TiTaSi$_2$ [P2$_1$/m, #11], superlattice period 4 + 4 by GGA-PBEsol => density of states within about 0.4 eV of the Fermi level 0.505 states/eV per atom
TaMoIrRh [Pmmm] by GGA-PBEsol => density of states within about 0.4 eV of the Fermi level 0.768 states/eV per atom